First-principles data

Zn on Al's site next to interstitial H in alpha-Al2O3 in R-3c (charge -1, spin 1/2, about C3 symmetry, nucleus: Zn with 1 H at 1.77 Å and 6 O at 1.99 to 2.15 Å, part of the defect, 1.77 Å from the atom with the most spin) was studied in DFT-HSE06 (remark: this charge is never the stable one; the isotropic part lacks core polarization), where its principal ⁶⁷Zn hyperfine value (smallest in size) equals 2.45 MHz, its principal ⁶⁷Zn hyperfine value (middle in size) equals -16.9 MHz and its principal ⁶⁷Zn hyperfine value (largest in size) equals -16.9 MHz.
Within DFT-HSE06, a substitutional Zn dopant paired with the Ni interstitial (Zn_Si–Ni_i) in c-silicon (charge 0, spin 1, about C3v symmetry, nucleus: Zn with 4 Si at 2.26 to 2.52 Å and 1 Ni at 2.30 Å, part of the defect, 2.3 Å from the atom with the most spin) (remark: the ground state is unsure; the isotropic part lacks core polarization) is found to have a principal ⁶⁷Zn hyperfine value (smallest in size) of -0.98 MHz, a principal ⁶⁷Zn hyperfine value (middle in size) of -0.98 MHz and a principal ⁶⁷Zn hyperfine value (largest in size) of -11.3 MHz.